Calculated properties

[HSE06 on r²SCAN geometries] amorphous Ga2O3, Ga atom (with a share of the trapped electrons; neighbours O at 1.90, 1.91 and 1.92 Å; nearest metal Ga at 2.41 Å; 1.71 Å from the defect) at an O vacancy holding one H (charge -1; as H on metal; the missing O was bonded to 3 Ga; nearest metals Ga at 1.7 Å, Ga at 1.9 Å, Ga at 2.3 Å, Ga at 3.4 Å and Ga at 3.6 Å) (remark: such values missed their lab check; a learned potential made the glass; metals trap two of the electrons, and in HSE06 such forms are almost never as stable as charge +1; the sign means little, as η is near 1): ⁷¹Ga quadrupolar coupling constant C_Q = 16.7 MHz, η (EFG) = 0.93
[HSE06 ΔSCF on r²SCAN geometries] amorphous indium gallium oxide with an atomic In:Ga ratio of 2:1, O atom (of a hydroxyl; neighbours Ga at 1.91 Å (which has 4 O), Ga at 1.95 Å (5 O); H at 1.016 Å; 1.02 Å from the defect) at interstitial H (charge +1; as a hydroxyl; nearest metals Ga at 2.3 Å, Ga at 2.5 Å, In at 2.7 Å, In at 3.1 Å and In at 3.3 Å) (remark: a learned potential made the glass; includes a lasting rearrangement of the glass; without the cell's charged background, about 0.2 eV higher per unit of positive charge): O 1s XPS binding energy shift vs. the mean over O atoms in the defect-free film = 1.10 eV